Calculated properties

Crystal	Symmetry	Case	Method	Result
rhombohedral germanium(II) telluride	-	Re substitutional on Ge	r²SCAN+rVV10	Bader charge on Re for defect charge state q = +2 0.53 e; Bader charge on Re for defect charge state q = +1 0.43 e; Bader charge on Re for defect charge state q = 0 0.30 e; Bader charge on Re for defect charge state q = -1 0.17 e
IGZO	R3m, rhombohedral	Re substitutional on Ga	r2SCAN meta-GGA	Bader charge on Re for defect charge state q = +4 2.98 e; Bader charge on Re for defect charge state q = +3 2.75 e; Bader charge on Re for defect charge state q = +2 2.48 e; Bader charge on Re for defect charge state q = +1 2.16 e; Bader charge on Re for defect charge state q = 0 1.77 e